First-principles data

With GGA-PBEsol, we obtain for a single Ta adatom on one-layer MoTe₂ (remark: the same calculation in r2SCAN+rVV10 missed its lab check on metal adatoms; a closer site of lower spin may have been missed; the adatom is metastable, as it's lower once it enters or rearranges the surface) an Eb of the adatom relative to the free atom (negative = bound) of -2.759 eV.
With r²SCAN, we obtain for a Zn atom (neighbours O at 1.85, 1.86 and 1.89 Å; nearest metal Ga at 2.99 Å; 2.54 Å from the defect) at an O vacancy (charge +2; the missing O was bonded to 2 In, 1 Ga and 1 Zn; nearest metals In at 2.3 Å, In at 2.5 Å, Ga at 2.5 Å, Zn at 2.5 Å and In at 3.3 Å) in In-Ga-Zn oxide (amorphous, 1:2:1 metal atomic ratio) (remark: such values missed their lab check; a learned potential made the glass) a QCC C_Q for Zn-67 of 60.6 MHz and an electric field gradient asymmetry parameter of 0.21.
With optB88-vdW//rev-vdW-DF2, we obtain for the reaction Ir(PF3)* → Ir* + PF3* on Si-terminated IrSi(011) (axes b < a < c) precovered with 10.2 P per nm² (1.57 nm² cell) (remark: this method puts whole depositions too far uphill; the surface itself rearranges; the layer rearranges into a higher form than its reference, and a lower one may exist; an adsorbed state may be short-lived) a reaction energy for separately adsorbed reactants and products of 1.17 eV.
With PBEsol on r²SCAN+rVV10 geometries, we obtain for a free-standing HfO₂ slab (parent phase: monoclinic P21/c, orientation: (001), cation layers: 6) (bare 2×1 supercell of 53 Å² with 1 Zr substituting for Hf, dopants in cation layer 2 from the surface) (remark: not checked against measurements) a solution energy (taking up monoclinic ZrO2 and giving off monoclinic HfO2) of -0.015 eV per Zr and a Δ(E_vac,near − E_vac,far) on doping (faces near to and far from the dopants) of -0.02 eV.
With PBE0-D3(BJ)//ωB97X-D3(BJ), we obtain for the ZrCl₃ + GeH₃Cl abstraction channel of the gas-phase ZrCl₄ + GeH₃ reaction (remark: the same calculation in ωB97M-V missed its lab check on transition metals' reaction enthalpies) a heat of reaction ΔH at 298 K of 68.3 kJ/mol.
Calculations on a Cl atom (bonded to Si of the surface) of reacted MoO2Cl2 (split into ClMoO2 (on Si) and Cl (on Si)) on bare Si(111), with adatoms and rest atoms (2×2) (coverage 0.65 per nm²) with r²SCAN+rVV10 (remark: the real surface's full reconstruction is left out; other products may be lower) yield a bond length between adsorbate Cl and surface Si of 2.09 Å and a Δz above the uppermost heavy atom of the adsorbate-free surface of 0.9 Å.
Calculations on the gas-phase dissociative electron attachment e⁻ + GeMe2(iPr) → GeMe2⁻ + iPr with CCSD(T)//ωB97X-D3(BJ) (remark: not checked against measurements) yield a reaction threshold energy from thermochemistry at 0 K of 1.29 eV.
Calculations on iridium incorporated on the magnesium sublattice (Ir_Mg) in ordered Mg₀.₅Zn₀.₅O (space group Pmc2₁) (ordered alloy) with HSE (remark: a further charge may be stable; a charge may not be stable) yield a lowest thermodynamically stable charge state of -1 e.
With optB86b-vdW, we obtain for monolayer GaSe-type AlSe on a polar monolayer of CuInP2Se6 (√3×√3 on 1×1 cells, rotated by 30°, the polar layer strained to fit, as the polar layer's dipole switches from away from GaSe-type AlSe to toward it) (remark: not checked against measurements) a change in the vacuum-to-vacuum electrostatic potential difference, Δ(φ_above − φ_below) of 0.575 V and a change in the mean electrostatic potential at GaSe-type AlSe's atoms relative to the polar layer's of 0.262 V.
With LAK ΔSCF on r²SCAN geometries, we obtain for a Zn atom (neighbours O at 1.92, 1.93, 1.98 and 2.08 Å; nearest metal In at 2.90 Å; 2.21 Å from the defect) at an O vacancy (charge +2; the missing O was bonded to 1 In and 2 Zn; nearest metals Zn at 2.2 Å, In at 2.2 Å, Zn at 2.2 Å, Zn at 2.5 Å and Zn at 2.8 Å) in amorphous In-Zn oxide (In:Zn = 1:3) (remark: not checked against measurements; a learned potential made the glass; without the cell's charged background, about 0.2 eV higher per unit of positive charge) a ΔBE(Zn 2p) relative to the Zn mean in the defect-free film of 0.07 eV.
Calculations on an O atom (bonded to 2 In and 2 Zn; 3.50 Å from the defect) at an O vacancy holding two H (charge 0; as two H on metals; the missing O was bonded to 1 In and 3 Zn; nearest metals Zn at 1.8 Å, In at 1.8 Å, Zn at 2.2 Å, Zn at 2.7 Å and In at 3.2 Å) in a-InZnO (In:Zn = 1:2) with r²SCAN (remark: such values missed their lab check; a learned potential made the glass) yield a C_Q(¹⁷O) of -3.35 MHz and an electric field gradient asymmetry parameter of 0.32.
With r²SCAN with semicore states, we obtain for an O atom (bonded to 3 In and 1 Ga at 1.85 to 2.36 Å) (the higher in coupling of 2 such) in a-InGaO (In:Ga = 2:1) (non-defective cell, melt-quench realization 3) (remark: such values missed their lab check; a learned potential made the glass; the sign means little, as η is near 1) a C_Q(¹⁷O) of 1.66 MHz.